Calculated properties

Bi2GeS4 (space group R-3m) by r2SCAN+rVV10 → K0 40 GPa
MgHgZn2Se4 (space group I-42m) by AMSET without the carriers' screening of phonons (r2SCAN's bands fitted to HSE06's, with spin-orbit coupling) → hole mobility at 600 K (AMSET) 9 cm² V⁻¹ s⁻¹, peak thermoelectric power factor (PF) for holes calculated with AMSET at 600 K 8.7 μW/(cm K²), S (AMSET, p = 10¹⁹ cm⁻³, T = 600 K) 420 uV/K, maximum p-type thermoelectric figure of merit at 600 K (assumed κL) 0.36, AMSET-calculated p-type mobility at 600 K along the axis with the second-highest mobility 9 cm² V⁻¹ s⁻¹, 1/τ_POP (holes, pure crystal, 600 K) 215.5 per ps
BaCu2O4 (space group Cmmm), temperature: 300 by r²SCAN → κL along c at 300 K (r2SCAN-BTE) 6.04 W m⁻¹ K⁻¹
TaOsAs (space group Pnma) by r2SCAN+rVV10 → theoretical density 16.14 g/cm3, ΔE vs. competing phases 249 meV/atom, cohesive energy Ec 6.79 eV atom⁻¹, density of states at the Fermi level 0.24 per eV per atom
InSn3GeTe5 (space group R3m) by r2SCAN+rVV10 → shear modulus 25 GPa, modulus of elasticity 62 GPa
Sr3As4 (space group Fdd2), temperature: 600, bands: hse06, carriers: electrons, doping: 19 by perturbation theory (r2SCAN) → ion-clamped dielectric constant passed to AMSET 9.6
SrZrTe3 (space group Pnma) by r2SCAN+rVV10 → enthalpy of formation -1.39 eV atom⁻¹
lithium vanadium disulfide (space group P6_3/mmc) by r²SCAN → enthalpy of formation -1.33 eV atom⁻¹